DFT results

Calculations on NaTl3U2Te6 (space group C2/m) with r2SCAN+rVV10 yield a magnitude of the spin contribution to the uranium magnetic moment in the presence of SOC of 2.06 Bohr magnetons and a net μ_spin (SOC) of 3.85 μB per formula unit.
Calculations on Pu2Ti2O5S2 (space group I4/mmm) with DFT-r2SCAN yield a magnitude of the spin contribution to the plutonium magnetic moment in the presence of SOC of 4.20 Bohr magnetons and a net μ_spin (SOC) of 9.73 μB per formula unit.